First-principles data

Ga5InN6 (space group P3m1), +1% biaxial strain in the (0001) plane, other dimensions held by r²SCAN+rVV10 => hole mass (harmonic mean over directions) 0.584 m_e, energy relative to the unstrained cell 3.326 meV/atom, mean in-plane stress, positive in tension 4.329 GPa